Calculated properties

CdI2-type SiS2, +6.75% shear deformation between [0001] and [11-20] by HSE06+D3 → electron effective mass 0.37 m_0
Al4RuCo4Ni (P4/mmm) by PBEsol (remark: doubtful) → total magnetic moment per atom 0.22 μB/atom
MgTiCdGa (Pmmm), ε_biax = -1.5% in the (010) plane, all other strains zero by MACE-MPA-0 (machine-learned potential) → E_strain 4.984 meV atom⁻¹, mean in-plane stress σ∥ (positive = tensile) -3.105 GPa
La4BiTe3 (Cmmm) by PET-MAD-S 1.6 (machine-learned potential) → G_VRH 17.10 GPa, E_VRH 46.33 GPa, polycrystalline Poisson's ratio ν (Hill average) 0.355, speed of sound (longitudinal, polycrystalline) 3.315 km s⁻¹, polycrystalline transverse sound velocity 1.573 km s⁻¹, ΘD (elastic) 161.9 K
Sc2AgZn (Pmma), +1% (001) biaxial strain by MACE-MPA-0 (machine-learned potential) → volume 19.9 Å3/atom
Fe6In2SnPb3 (Imm2), under an applied pressure of 3 GPa by PBEsol (remark: not the ground state) → spin polarization P close to the Fermi level -37.50 %, largest on-site spin moment 1.924 μ_B
CaFe2BiO6 (R3), ferromagnetic (0001) planes stacked antiferromagnetically by PBEsol → DOS near EF (about ±0.2 eV) 0.396 states/eV per atom, spin polarization P close to the Fermi level -51.03 %, largest on-site spin moment 3.376 μ_B, energy relative to the ferromagnetically initialized state 130.2 meV per Fe atom
CsH (Pm-3m), +3% biaxial strain in the (111) plane by HSE06 → computed Eg 3.53 eV [experiment: CsH (Fm-3m): band gap 4.4 eV (at zero pressure)]
ErZrBi (P4/nmm) by PBEsol → computed Eg 0.00 eV
MgMnIrPt (F-43m) by r²SCAN (remark: not the ground state) → ΘD (elastic) 320.2 K
cubic Na3SbSe4 (I-43m), at 3 GPa by GW (G0W0@PBE) → computed Eg 1.81 eV
RhCo4 (I4/m) by PET-OMat-S (machine-learned potential) → G_VRH 83.16 GPa, E_VRH 208.8 GPa, elastic stiffness c11 232.6 GPa, elastic stiffness c12 82.27 GPa, elastic stiffness c13 112.8 GPa, elastic stiffness c33 199.5 GPa